Relaxed structures from a DFT study of Sn on Ga's site near the interface of amorphous Al2O3 on amorphous InGa3Zn2O8

They can include metastable forms and reference structures, such as a clean host or a free molecule. Learned potentials proposed many of the starting structures, and made any amorphous part.

A periodic cell (Al52Ga29In10O158SnZn20, charge +1), relaxed in r2SCAN:
270
Lattice="11 0 0 0 11 0 0 0 25.3497" pbc="T T T"
O 7.786 9.394 0.233
Ga 8.341 3.954 0.263
O 0.199 9.943 0.257
In 2.451 3.987 0.444
Zn 3.484 0.899 0.559
Zn 7.334 0.284 0.729
O 5.72 7.228 0.938
Ga 9.516 9.138 0.917
Ga 5.494 5.251 0.96
O 3.64 5.561 1.139
Ga 3.231 7.399 1.053
O 5.684 3.157 1.223
O 8.856 5.51 1.247
In 10.873 6.225 1.24
O 1.383 7.795 1.213
O 3.289 10.193 1.445
O 8.965 2.867 1.606
O 0.296 0.985 1.742
O 2.886 2.381 1.719
Zn 10.907 2.886 1.723
Zn 1.444 9.912 1.842
O 8.845 10.614 2.144
O 5.996 0.277 2.324
O 9.78 7.857 2.325
O 0.713 4.516 2.356
Ga 5.936 2.125 2.671
O 5.946 5.476 2.804
O 3.846 8.006 2.75
Zn 8.279 6.44 2.923
Ga 4.274 10.278 2.946
Ga 5.543 7.298 3.083
Ga 10.186 0.432 3.157
Zn 8.673 3.75 3.259
O 7.195 7.993 3.293
Ga 2.771 2.067 3.505
O 0.378 9.916 3.529
In 7.337 9.984 3.617
O 2.993 0.294 3.926
O 7.252 2.503 3.86
O 4.58 2.563 3.947
O 0.991 6.826 3.855
Ga 10.747 8.16 3.876
Zn 4.727 4.622 3.953
Ga 1.215 4.917 4.086
O 9.972 1.998 4.183
Zn 2.844 7.192 4.342
O 8.632 5.226 4.421
O 5.339 9.825 4.362
O 3.02 5.188 4.577
O 1.667 2.892 4.68
Zn 1.729 10.363 4.947
O 8.781 10.809 4.878
Ga 8.278 1.621 5.138
O 4.899 7.215 5.056
O 9.956 8.038 5.489
Ga 5.371 2.507 5.686
O 5.754 4.322 5.691
O 2.66 8.733 5.67
Zn 10.655 3.018 5.782
O 0.429 4.816 5.804
Ga 4.56 8.892 5.773
O 6.585 1.154 5.973
In 7.673 4.944 6.348
O 8.755 2.889 6.456
Zn 4.65 5.913 6.491
Zn 10.559 6.429 6.489
O 0.635 10.243 6.498
In 2.356 3.787 6.558
In 9.441 9.663 6.663
O 3.993 2.355 6.896
O 7.374 9.321 6.923
O 4.738 10.03 7.164
Ga 6.374 10.803 7.233
Ga 1.728 8.828 7.42
O 0.821 2.554 7.525
O 3.182 5.347 7.535
O 8.942 6.106 7.487
O 6.104 6.419 7.64
Zn 0.465 0.647 7.77
O 0.683 7.334 7.877
O 9.427 0.467 7.973
O 7.066 3.994 8.39
O 3.253 8.304 8.379
In 8.166 2.209 8.456
O 6.307 1.07 8.634
Ga 4.571 1.872 8.608
In 7.291 7.938 8.581
O 9.254 8.941 8.827
Zn 2.88 6.501 9.038
O 0.948 9.744 8.996
O 3.595 0.41 9.13
Ga 4.255 9.639 9.105
Zn 8.906 5.23 9.219
Ga 5.923 5.266 9.169
Ga 0.384 2.914 9.334
O 9.616 3.394 9.563
O 4.589 3.325 9.689
Sn 10.918 8.05 9.657
O 6.024 9.434 9.654
Ga 9.73 10.784 9.805
O 0.261 1.123 9.904
O 1.652 4.13 9.908
O 7.371 6.294 9.942
Zn 1.951 0.085 10.139
O 4.523 6.115 10.081
O 10.072 6.379 10.422
Zn 6.527 0.113 10.55
O 8.363 0.922 10.479
O 1.637 7.203 10.665
Ga 3.18 3.428 10.827
O 10.342 9.532 11.117
O 3.128 9.719 11.075
In 0.637 5.369 11.353
O 2.532 1.777 11.46
In 9.228 2.498 11.718
Zn 8.032 6.282 11.787
O 5.457 0.949 11.949
Ga 4.552 6.301 11.899
Ga 2.248 8.413 12.024
O 0.047 3.475 12.109
O 8.292 4.372 12.155
O 3.485 4.686 12.159
Zn 3.725 0.209 12.275
O 6.186 6.836 12.47
Ga 1.13 1.494 12.712
O 10.35 1.004 12.867
O 8.579 7.87 12.901
Ga 9.979 9.104 12.887
O 3.539 7.472 12.969
O 0.752 8.347 13.181
Ga 6.224 1.787 13.365
O 0.588 5.623 13.402
O 2.073 10.949 13.352
O 8.062 2.019 13.607
O 6.029 3.608 13.63
Ga 6.825 8.216 13.553
Zn 4.144 4.027 13.799
Al 7.869 4.024 13.831
O 6.624 10.005 13.768
Al 0.199 3.988 13.94
O 1.401 2.676 14.046
Al 0.742 7.036 14.396
O 9.729 9.984 14.485
Ga 9.487 0.891 14.613
O 9.552 3.904 14.63
O 7.558 5.562 14.784
Al 3.804 7.465 14.832
O 4.258 5.659 14.995
Al 2.062 10.424 15.04
O 5.548 1.318 15.084
O 5.806 7.58 15.088
O 3.421 9.257 15.082
O 2.17 6.764 15.313
Al 6.517 10.807 15.303
O 10.367 7.244 15.435
O 3.353 3.376 15.524
Al 5.932 5.748 15.597
Al 1.544 2.446 15.819
O 0.897 4.249 15.823
Al 8.789 6.466 15.785
O 8.093 0.343 15.931
Al 2.606 5.079 15.863
O 2.358 0.878 16.001
O 10.593 1.847 15.95
Al 9.987 8.975 16.003
O 0.755 9.62 16
O 8.28 8.194 16.076
Al 4.863 2.642 16.157
Al 9.835 3.497 16.411
O 5.883 4.083 16.457
O 5.783 9.785 16.512
Al 6.613 8.184 16.733
Al 4.118 9.34 16.722
O 8.153 2.831 17
O 9.047 5.13 16.956
O 4.141 7.624 17.024
O 6.761 6.335 17.165
Al 7.369 4.386 17.386
Al 8.041 1.167 17.495
O 2.671 5.262 17.612
O 4.411 1.906 17.652
O 1.661 2.533 17.744
Al 1.247 9.607 17.725
O 2.999 10.168 17.677
Al 2.786 0.99 17.899
O 10.256 9.101 18.049
Al 2.949 6.948 18.138
O 10.437 3.446 18.195
O 1.486 7.939 18.206
Al 1.291 4.301 18.35
O 6.611 0.597 18.352
O 0.997 0.181 18.55
O 9.445 0.779 18.491
Al 0.018 1.76 18.487
O 6.92 8.516 18.46
O 0.221 5.707 18.59
Al 9.556 5.043 18.941
Al 7.331 6.814 18.931
Al 10.847 7.419 18.922
O 7.58 4.77 19.103
O 9.084 6.854 19.051
Al 5.211 1.552 19.223
Al 9.518 10.201 19.33
Al 6.454 10.046 19.366
O 3.476 0.936 19.668
O 4.819 9.34 19.696
O 3.522 6.787 19.783
O 1.96 4.222 20.079
O 6.032 6.44 20.093
O 0.557 1.876 20.208
O 6.002 2.921 20.153
O 8.022 10.04 20.235
Al 1.065 0.127 20.442
Al 6.208 4.706 20.541
O 5.777 0.466 20.647
O 2.204 9.733 20.609
O 9.838 4.7 20.675
O 0.26 7.502 20.65
Al 4.973 7.816 20.664
O 10.523 10.283 20.738
Al 3.874 10.488 20.683
Al 2.992 5.49 20.833
Al 1.341 3.014 21.243
Al 6.605 1.832 21.509
O 4.432 4.646 21.454
Al 0.087 5.842 21.515
Al 1.792 8.142 21.536
O 6.304 8.531 21.694
O 1.836 6.231 21.934
O 3.653 8.127 21.923
Al 7.646 9.558 21.904
O 8.282 2.35 22.014
O 7.232 4.891 22.057
O 1.048 0.407 22.237
O 2.738 2.449 22.243
Al 8.925 4.218 22.157
O 0.434 3.948 22.403
O 3.968 10.92 22.509
Al 10.676 10.183 22.562
Al 4.161 3.402 22.692
O 9.148 9.07 22.72
O 9.837 6.055 22.755
O 7.136 0.08 22.88
O 5.66 2.477 22.876
Al 2.515 0.824 23.007
O 0.859 8.836 23.029
Al 8.454 1.336 23.491
Al 6.621 5.761 23.481
Al 9.283 7.485 23.539
Al 4.227 7.899 23.541
Al 5.415 10.775 23.561
O 5.057 6.399 23.668
O 9.986 0.501 23.851
O 9.262 3.837 23.972
Al 0.032 4.005 24.08
O 7.631 7.1 24.071
O 5.391 9.126 24.213
O 4.034 3.475 24.46
O 2.053 0.619 24.654
O 2.871 8.025 24.663
Al 5.74 2.611 24.786
Al 1.042 8.429 24.783
O 5.173 0.86 24.939
O 7.535 1.894 24.911
O 6.649 4.562 24.869
O 0.901 5.221 25.009
O 10.27 7.732 24.992
O 0.494 2.648 25.11
Al 6.614 8.171 25.092
Al 0.346 0.805 25.195

A periodic cell (Al52Ga29In10O158SnZn20, charge +1), relaxed in r2SCAN:
270
Lattice="11 0 0 0 11 0 0 0 25.3497" pbc="T T T"
O 7.759 9.381 0.243
Ga 8.33 3.902 0.251
O 0.244 9.924 0.286
In 2.478 3.932 0.406
Zn 3.555 0.767 0.558
Zn 7.201 0.25 0.654
O 5.548 7.221 0.79
Ga 9.513 9.159 0.9
Ga 5.501 5.277 1.003
Ga 3.362 7.353 1.063
O 5.732 3.164 1.225
O 3.637 5.476 1.185
O 8.857 5.487 1.199
In 10.882 6.214 1.212
O 1.441 7.745 1.256
O 3.331 10.099 1.508
O 8.987 2.864 1.633
O 0.306 1.009 1.741
O 2.94 2.295 1.651
Zn 10.917 2.897 1.652
Zn 1.478 9.78 1.868
O 8.849 10.597 2.143
O 0.737 4.508 2.303
O 9.767 7.848 2.28
O 5.96 0.239 2.362
Ga 5.953 2.097 2.649
Zn 8.213 6.41 2.808
O 5.915 5.547 2.859
O 3.805 7.889 2.86
Ga 10.183 0.449 3.117
Ga 4.234 10.154 3.068
O 7.161 7.96 3.219
Zn 8.707 3.716 3.297
Ga 2.778 1.977 3.425
Ga 5.489 7.321 3.461
O 0.374 9.922 3.53
In 7.273 9.954 3.56
Ga 10.673 8.194 3.837
O 4.567 2.539 3.88
O 7.247 2.491 3.863
Zn 4.67 4.582 3.912
O 2.988 0.238 3.979
Ga 1.228 4.73 4.048
O 0.797 6.734 4.049
O 9.925 1.924 4.271
O 8.678 5.27 4.378
Zn 2.695 7.155 4.365
O 5.301 9.591 4.432
O 1.702 2.842 4.572
O 2.987 5.186 4.613
O 8.624 10.774 4.883
Zn 1.667 10.403 5.01
Ga 8.199 1.59 5.184
O 4.911 7.162 5.26
O 9.881 8.133 5.462
Ga 5.33 2.443 5.607
O 5.78 4.242 5.639
O 0.398 4.602 5.743
O 2.515 8.645 5.706
Zn 10.635 2.795 5.91
O 6.517 1.104 5.987
Zn 10.557 6.318 5.991
Ga 4.415 8.783 6.094
In 7.697 4.956 6.249
O 8.616 2.933 6.498
Zn 4.675 5.76 6.534
In 2.282 3.811 6.579
In 9.202 9.721 6.628
O 0.554 10.356 6.561
O 3.93 2.423 6.793
O 4.478 10.373 7.064
Ga 1.26 8.685 7.188
O 7.124 9.175 7.187
O 9.134 5.951 7.319
Ga 6.268 10.781 7.308
O 0.879 2.397 7.462
O 3.252 5.241 7.67
O 6.255 5.865 7.711
O 0.569 7.079 7.655
O 8.9 0.372 7.915
Zn 1.496 0.471 7.916
O 4.223 7.989 7.958
Ga 4.411 1.841 8.478
In 8.044 2.153 8.473
O 9.928 9.095 8.54
O 6.13 1.128 8.641
O 1.989 9.424 8.691
Sn 9.78 7.133 8.774
In 6.257 7.828 8.767
Ga 3.831 9.805 8.881
O 3.171 0.666 9.027
Zn 3.04 6.663 8.952
Ga 5.653 4.78 9.144
Ga 0.414 2.591 9.287
O 7.223 3.877 9.299
O 0.275 0.731 9.61
O 4.513 3.332 9.572
Ga 9.601 10.649 9.609
O 9.654 2.926 9.664
O 5.513 9.622 9.712
O 1.655 3.836 9.847
O 7.995 7.262 9.766
O 4.94 6.24 10.036
Zn 8.742 4.62 10.207
O 10.225 5.885 10.215
Zn 1.22 10.185 10.42
O 8.254 0.632 10.53
Zn 6.36 0.113 10.589
O 2.099 6.896 10.65
Ga 3.176 3.32 10.832
O 2.929 9.678 11.138
O 10.439 9.733 11.121
In 0.889 5.275 11.223
O 2.55 1.835 11.65
In 9.258 2.078 11.707
Zn 8.064 6.684 11.667
O 5.308 1.054 11.92
Ga 4.637 6.342 11.863
O 10.952 3.347 12.01
O 3.558 4.713 12.026
Ga 2.3 8.186 11.992
O 8.357 4.786 12.096
Zn 3.603 0.193 12.174
O 6.24 7.08 12.332
Ga 10.091 9.205 12.848
Ga 1.179 1.53 12.858
O 8.636 8.059 12.924
O 3.638 7.436 13.011
O 10.391 0.965 13.083
O 0.778 8.251 13.097
Ga 6.12 1.972 13.254
O 7.944 2.272 13.3
O 0.608 5.542 13.295
O 2.027 10.973 13.431
O 5.969 3.808 13.515
Ga 6.86 8.347 13.555
Al 0.021 3.946 13.698
Al 7.859 4.157 13.667
O 6.653 10.133 13.711
Zn 4.081 4.159 13.777
O 1.294 2.816 14.135
Al 0.745 6.951 14.316
O 9.536 3.9 14.616
O 9.857 9.924 14.563
O 7.588 5.622 14.741
Ga 9.708 0.769 14.839
Al 3.832 7.495 14.867
O 5.592 1.451 15.021
O 4.297 5.709 15.042
O 5.87 7.636 15.063
O 3.475 9.292 15.078
Al 2.115 10.448 15.095
Al 6.543 10.932 15.236
O 2.173 6.752 15.257
O 10.418 7.185 15.406
O 3.356 3.436 15.507
Al 5.984 5.79 15.584
Al 8.814 6.474 15.768
O 8.133 0.448 15.876
Al 1.565 2.518 15.89
Al 2.63 5.126 15.918
O 2.39 0.939 16.007
Al 10.104 8.895 16.044
O 10.666 1.86 16.072
Al 4.88 2.709 16.142
O 8.367 8.206 16.094
O 0.841 9.608 16.055
O 0.935 4.281 16.158
Al 9.893 3.552 16.429
O 5.931 4.121 16.428
O 5.858 9.854 16.445
Al 6.691 8.244 16.702
Al 4.197 9.398 16.705
O 9.069 5.154 16.944
O 8.198 2.857 17.02
O 4.168 7.678 16.997
O 6.799 6.381 17.145
Al 7.406 4.403 17.377
Al 8.076 1.2 17.502
O 4.463 1.948 17.636
O 2.771 5.323 17.654
O 3.068 10.214 17.666
O 1.711 2.527 17.81
Al 1.331 9.621 17.773
Al 2.836 1.031 17.914
O 10.307 9.085 18.059
O 10.44 3.461 18.236
Al 1.286 4.351 18.231
Al 3.028 6.998 18.169
O 6.647 0.606 18.335
O 1.552 7.961 18.259
O 6.944 8.559 18.436
O 9.479 0.765 18.476
Al 0.05 1.779 18.492
O 1.031 0.186 18.573
O 0.229 5.747 18.564
Al 7.356 6.851 18.917
Al 10.881 7.436 18.945
Al 9.581 5.068 18.953
O 7.599 4.803 19.09
O 9.104 6.882 19.071
Al 5.265 1.572 19.211
Al 9.556 10.196 19.326
Al 6.488 10.069 19.382
O 3.547 0.956 19.661
O 4.852 9.358 19.699
O 3.582 6.824 19.815
O 1.948 4.266 20.039
O 6.064 2.937 20.136
O 6.079 6.477 20.103
O 0.559 1.876 20.229
O 8.063 10.038 20.232
Al 1.064 0.138 20.461
Al 6.242 4.73 20.524
O 5.851 0.484 20.642
O 2.218 9.758 20.599
O 9.86 4.726 20.681
O 0.288 7.506 20.673
Al 5.007 7.84 20.69
Al 3.888 10.495 20.676
Al 3.016 5.491 20.802
O 10.54 10.274 20.752
Al 1.36 3.052 21.2
O 4.455 4.619 21.397
Al 6.659 1.858 21.492
Al 0.129 5.841 21.531
Al 1.824 8.154 21.541
O 6.331 8.581 21.7
O 1.887 6.243 21.933
O 3.669 8.204 21.927
Al 7.695 9.574 21.905
O 8.33 2.354 22.013
O 7.259 4.886 22.053
O 2.744 2.462 22.218
Al 8.954 4.229 22.156
O 1.062 0.397 22.258
O 0.466 3.972 22.388
O 3.998 10.967 22.49
Al 10.705 10.167 22.579
Al 4.188 3.393 22.652
O 9.178 9.06 22.735
O 9.866 6.044 22.776
O 7.194 0.084 22.897
O 5.69 2.467 22.861
Al 2.531 0.843 23.001
O 0.895 8.83 23.047
Al 8.501 1.354 23.5
Al 6.626 5.757 23.467
O 5.055 6.388 23.514
Al 9.293 7.472 23.55
Al 4.228 7.892 23.534
Al 5.455 10.778 23.51
O 10.014 0.485 23.882
O 9.29 3.811 23.972
Al 0.058 4.001 24.062
O 7.631 7.098 24.078
O 5.385 9.141 24.185
O 4.059 3.445 24.426
O 2.108 0.586 24.656
O 2.892 7.98 24.682
Al 5.758 2.634 24.771
Al 1.083 8.399 24.798
O 5.265 0.829 24.95
O 7.566 1.933 24.913
O 6.64 4.574 24.867
O 0.924 5.207 24.998
O 10.293 7.733 24.994
O 0.547 2.63 25.072
Al 6.584 8.17 25.07
Al 0.398 0.778 25.203

A periodic cell (Al52Ga29In10O158SnZn20, charge +1), relaxed in r2SCAN:
270
Lattice="11 0 0 0 11 0 0 0 25.3497" pbc="T T T"
Ga 8.349 3.881 0.228
O 7.85 9.365 0.229
O 0.269 9.898 0.296
In 2.499 3.886 0.438
Zn 7.547 0.317 0.704
Zn 3.593 0.663 0.673
O 5.604 7.187 0.762
Ga 9.568 9.082 0.927
Ga 5.527 5.224 0.955
Ga 3.412 7.324 1.009
O 5.772 3.177 1.212
O 8.928 5.446 1.152
O 3.668 5.455 1.174
In 10.955 6.178 1.228
O 1.494 7.716 1.206
O 8.959 2.8 1.62
O 2.966 2.269 1.68
Zn 10.904 2.861 1.698
O 0.35 0.979 1.778
O 3.258 10.127 1.77
Zn 1.415 9.691 1.919
O 8.966 10.54 2.139
O 6.249 0.324 2.167
O 0.763 4.463 2.321
O 9.841 7.779 2.325
Ga 6.007 2.063 2.611
O 5.98 5.484 2.804
Zn 8.277 6.385 2.753
O 3.902 7.817 2.786
O 7.236 7.974 3.136
Ga 10.269 0.363 3.161
Zn 8.646 3.644 3.277
Ga 5.593 7.264 3.312
Ga 2.769 1.959 3.453
Ga 3.808 9.871 3.487
In 7.256 9.993 3.459
O 0.348 9.812 3.63
O 4.605 2.492 3.854
Zn 4.73 4.526 3.862
O 0.923 6.712 3.904
O 7.235 2.411 3.958
Ga 10.67 8.055 3.96
Ga 1.243 4.807 4.07
O 2.787 0.318 4.202
O 9.983 1.83 4.294
O 8.7 5.216 4.291
Zn 2.772 7.126 4.301
O 5.385 9.786 4.418
O 1.73 2.945 4.562
O 3.099 5.2 4.691
O 8.62 10.647 4.928
O 2.926 8.881 5.076
Ga 8.292 1.487 5.225
O 5.143 7.219 5.164
Zn 1.54 10.26 5.196
Ga 5.475 2.412 5.534
O 5.856 4.229 5.6
O 9.997 7.979 5.646
Zn 10.679 2.921 5.834
O 0.523 4.699 5.826
Ga 4.605 8.832 5.972
O 6.629 1.121 6.136
In 7.775 4.956 6.177
Zn 4.759 5.818 6.36
O 8.729 2.869 6.48
In 2.446 3.829 6.496
Zn 10.709 6.311 6.559
O 4.04 2.4 6.731
In 9.1 9.54 6.688
O 0.504 10.226 6.794
O 4.538 10.36 7.056
O 7.084 9.116 7.222
O 0.962 2.469 7.403
O 9.161 5.7 7.446
Ga 6.317 10.773 7.393
O 6.275 5.953 7.602
O 1.172 7.056 7.604
Zn 1.479 0.594 7.741
O 3.619 5.083 7.769
O 8.844 0.303 7.947
O 4.188 7.965 7.872
Ga 0.697 8.736 7.981
Ga 4.422 1.815 8.423
In 8.025 2.219 8.461
Zn 2.785 6.704 8.63
O 6.119 1.109 8.72
In 6.202 7.753 8.721
O 9.925 8.943 8.703
Ga 3.846 9.697 8.751
O 3.12 0.638 8.862
Ga 5.413 4.726 8.85
O 2 9.402 9.038
O 7.127 3.976 9.097
Ga 0.371 2.764 9.161
Zn 8.863 5.153 9.225
O 9.659 3.239 9.53
O 0.292 0.901 9.59
O 4.477 3.209 9.618
Ga 9.676 10.889 9.592
O 5.531 9.608 9.657
O 1.627 3.933 9.841
O 7.782 7.044 9.924
O 5.212 6.047 10.144
O 10.298 6.235 10.347
Zn 1.882 0.002 10.363
O 8.282 0.91 10.492
Zn 6.323 0.189 10.565
Sn 9.391 7.951 10.595
O 2.433 6.872 10.721
Ga 3.106 3.275 10.816
O 10.279 9.732 11.025
In 0.895 5.331 11.254
Zn 7.034 5.747 11.307
O 3.094 9.839 11.306
O 2.44 1.699 11.495
In 9.153 2.513 11.632
Ga 4.232 6.406 11.705
Ga 2.258 8.384 11.95
O 5.351 1.052 12.025
O 8.17 4.403 12.034
O 10.989 3.4 12.126
O 3.446 4.629 12.051
O 6.009 6.965 12.387
Zn 3.694 0.22 12.526
O 8.652 8.353 12.523
Ga 1.045 1.539 12.772
O 10.307 0.812 12.852
Ga 10.122 9.685 12.906
O 3.489 7.512 13.036
O 0.682 8.41 12.998
O 0.649 5.649 13.29
Ga 6.221 1.894 13.373
Ga 6.809 8.283 13.398
O 1.97 0.034 13.483
O 8.082 2.104 13.575
O 6.035 3.717 13.599
O 6.625 10.058 13.746
Al 7.879 4.137 13.772
Zn 4.15 4.163 13.762
Al 0.183 4.053 13.9
O 1.385 2.745 14.05
Al 0.738 7.104 14.256
O 9.539 4.012 14.584
O 9.745 10.088 14.638
Ga 9.427 0.98 14.694
O 7.569 5.676 14.707
Al 3.796 7.539 14.851
O 4.25 5.733 14.999
O 5.85 7.652 15.047
O 5.518 1.39 15.063
O 3.458 9.35 15.095
Al 2.076 10.485 15.138
O 2.125 6.836 15.262
O 10.372 7.288 15.315
Al 6.478 10.865 15.282
O 3.338 3.46 15.499
Al 5.944 5.83 15.559
Al 8.817 6.511 15.739
Al 1.552 2.53 15.822
O 0.863 4.317 15.805
Al 2.57 5.166 15.841
O 8.023 0.453 15.922
O 10.574 1.934 15.91
O 2.361 0.966 16.044
Al 10.043 8.98 16.043
O 0.799 9.621 16.048
O 8.338 8.226 16.096
Al 4.844 2.724 16.151
Al 9.85 3.585 16.396
O 5.904 4.146 16.402
O 5.804 9.828 16.506
Al 6.664 8.239 16.704
Al 4.145 9.387 16.747
O 9.056 5.196 16.92
O 8.167 2.897 16.991
O 4.112 7.662 16.981
O 6.766 6.384 17.141
Al 7.376 4.451 17.361
Al 8.029 1.238 17.508
O 2.657 5.316 17.591
O 4.42 1.985 17.655
O 3.009 10.227 17.674
O 1.653 2.602 17.752
Al 1.272 9.644 17.78
Al 2.794 1.057 17.915
Al 2.96 6.985 18.141
O 10.284 9.135 18.072
O 10.431 3.498 18.192
O 1.507 7.977 18.252
O 6.614 0.631 18.351
Al 1.299 4.357 18.366
O 6.934 8.555 18.445
O 9.457 0.829 18.473
Al 0.022 1.821 18.518
O 1.006 0.238 18.565
O 0.224 5.752 18.588
Al 7.344 6.858 18.923
Al 9.562 5.083 18.956
Al 10.859 7.454 18.961
O 7.604 4.813 19.079
O 9.095 6.894 19.067
Al 5.232 1.586 19.221
Al 9.548 10.259 19.334
Al 6.468 10.073 19.386
O 3.497 0.977 19.667
O 4.817 9.367 19.653
O 3.56 6.803 19.77
O 6.064 2.933 20.136
O 1.985 4.257 20.078
O 6.057 6.463 20.086
O 0.572 1.919 20.232
O 8.055 10.087 20.223
Al 1.083 0.172 20.471
Al 6.238 4.723 20.533
O 5.795 0.48 20.637
Al 4.997 7.847 20.642
O 2.207 9.768 20.59
O 9.876 4.722 20.676
O 0.276 7.521 20.683
Al 3.887 10.508 20.675
Al 3.035 5.513 20.831
O 10.541 10.331 20.756
Al 1.394 3.041 21.253
O 4.462 4.621 21.402
Al 6.656 1.834 21.495
Al 0.128 5.848 21.546
Al 1.82 8.171 21.539
O 6.338 8.599 21.62
O 1.884 6.261 21.932
O 3.678 8.191 21.891
Al 7.699 9.583 21.894
O 8.339 2.354 21.977
O 7.275 4.893 22.037
Al 8.963 4.224 22.15
O 1.09 0.427 22.267
O 2.771 2.458 22.261
O 0.487 3.982 22.401
O 3.999 10.936 22.489
Al 10.715 10.19 22.587
Al 4.21 3.409 22.676
O 9.189 9.065 22.717
O 9.859 6.042 22.774
O 7.192 0.107 22.858
O 5.703 2.476 22.854
Al 2.564 0.829 23.049
O 0.91 8.849 23.043
Al 8.529 1.369 23.468
Al 6.649 5.767 23.456
O 5.074 6.39 23.471
Al 4.277 7.909 23.497
Al 5.46 10.8 23.531
Al 9.312 7.481 23.552
O 10.029 0.48 23.882
O 9.317 3.766 23.949
Al 0.082 3.964 24.079
O 7.647 7.113 24.055
O 5.444 9.142 24.16
O 4.092 3.493 24.438
O 2.145 0.548 24.703
O 2.948 8.018 24.654
Al 5.749 2.6 24.772
O 6.681 4.573 24.835
Al 1.121 8.399 24.789
O 5.167 0.866 24.904
O 7.579 1.921 24.874
O 0.966 5.167 25
O 10.333 7.707 24.991
O 0.55 2.596 25.101
Al 6.635 8.19 25.08
Al 0.439 0.75 25.244
